Calculated properties

When the (0001) surface of Ru3Al (P63/mmc) (slab: large) is calculated with RPBE, the CO adsorption energy (RPBE) is -1.82 eV.

We ran RPBE on a (1 0 0) slab of Cr₂P₄O₁₃ (P2₁/c) and found that its CO adsorption energy (RPBE) is -0.20 eV.

When a (0001) slab of Rh₈Cu₃ (R3̄m) is calculated with RPBE, the CO adsorption energy (RPBE) is -0.71 eV.

We ran RPBE on a (0001) slab of PbLu₄Bi₇Te₁₈ (P3̄m1) and found that its CO adsorption energy (RPBE) is -0.01 eV.

We ran RPBE on a (0 0 1) slab of La₂In₅Te₂ (I4/mmm) (slab: large) and found that its CO adsorption energy (RPBE) is -0.27 eV.

When the (111) surface of Co2ZnGa4Ge (P2) is calculated with RPBE (remark: relaxed again to a volume 8% larger than its try's), the CO adsorption energy (RPBE) is -1.59 eV.

We ran RPBE on the (11-20) surface of Sn3GeTe4 (R3m) (remark: relaxed again to a volume 9% larger than its try's) and found that its CO adsorption energy (RPBE) is -0.01 eV.

We ran RPBE on a (0 0 1) slab of Pb₃Er₈Bi₅Te₂₄ (Cm) and found that its CO adsorption energy (RPBE) is -0.01 eV, its COOH adsorption energy (RPBE) is 0.08 eV and its E_ads(CO) − E_ads(COOH) (RPBE) is -0.09 eV.

We ran RPBE on the (10-10) surface of MnAu3Sn4 (P-3m1) and found that its CO adsorption energy (RPBE) is -0.78 eV.

When Na₂HfTe₃ (C2/m) (slab: large) is calculated with RPBE (remark: relaxed again to a volume 9% larger than its try's), the CO adsorption energy (RPBE) is -0.54 eV.

We ran RPBE on a (1 0 1) slab of Ti₆Sn₂O (I4/mmm) and found that its CO adsorption energy (RPBE) is -2.06 eV.

When the (0001) surface of ErPt3Ga2 (P63/mmc) is calculated with RPBE, the CO adsorption energy (RPBE) is -0.80 eV.

We ran RPBE on the (0001) surface of Ti2CdN (R-3m) and found that its CO adsorption energy (RPBE) is 0.11 eV.

We ran RPBE on Ir₃In₆Te (Fmm2) (remark: −1.95 eV and −2.18 eV on other faces) and found that its CO adsorption energy (RPBE) is -1.71 eV.

When a (011̄2) slab of Sc₃Ti₄MoN₈ (R3̄m) is calculated with RPBE, the CO adsorption energy (RPBE) is -1.36 eV.

When MgGeSb₂ (I4̄2d) is calculated with RPBE, the CO adsorption energy (RPBE) is -0.27 eV.

When a (0001) slab of MnRu₃ (P6₃/mmc) (slab: large) is calculated with RPBE, the CO adsorption energy (RPBE) is -1.66 eV.

When ScCu2As2 (P-3m1) (slab: large) is calculated with RPBE, the CO adsorption energy (RPBE) is -0.46 eV.

When a (0 0 1) slab of Au₆AlSe₂ (P2₁/m) is calculated with RPBE, the CO adsorption energy (RPBE) is -0.02 eV, the COOH adsorption energy (RPBE) is -0.15 eV and the E_ads(CO) − E_ads(COOH) (RPBE) is 0.13 eV.

We ran RPBE on a (0 1 0) slab of Ta₂BN (Cmcm) and found that its CO adsorption energy (RPBE) is -0.97 eV.

When a (0 2 1) slab of NaNi₂CoO₄ (Cmmm) is calculated with RPBE, the CO adsorption energy (RPBE) is -1.03 eV, the H₂O adsorption energy (RPBE) is -0.37 eV and the E_ads(CO) − E_ads(H₂O) (RPBE) is -0.66 eV.

When a (0 0 1) slab of Mg₁₈Ni₈ZnGaSb₈Te₁₂ (Pm) is calculated with RPBE, the CO adsorption energy (RPBE) is -1.24 eV.

When a (0 0 1) slab of ε-Ag₃Sn is calculated with RPBE, the CO adsorption energy (RPBE) is -0.02 eV, the COOH adsorption energy (RPBE) is 0.12 eV and the E_ads(CO) − E_ads(COOH) (RPBE) is -0.14 eV.

When a (0 0 1) slab of ScTaN (P4/nmm) (slab: large) is calculated with RPBE, the CO adsorption energy (RPBE) is -0.43 eV.